Computed values

monoclinic Ta₂HfSnSe₈ [No. 12] by MS1 (remark: doubtful: it includes the strain energy of another functional's geometry) => energy of mixing from TaSnSe4 and TaHfSe4 in the P2/m structure 14.26 meV/atom